DFT results

PET-MAD-S 1.6 (machine-learned potential) run on Sc6RuBi2 (P-62m), neutral H interstitial, 27-atom cell, from the pure elements finished: formation energy = -0.81 eV
HSE06 run on Zr3TaWC5 (Cm), neutral Ta-on-Zr antisite (site 3 of 3), 30-atom cell, from the pure elements (remark: doubtful: it includes the strain energy of another functional's geometry) finished: formation energy = 0.49 eV